formula  space group  system  method  site-averaged isomer shift δ_IS (rel. to InSb) [mm/s]
LaCeAg2Sb4  P4mm  121Sb Mössbauer spectrum  r2SCAN+rVV10  -0.03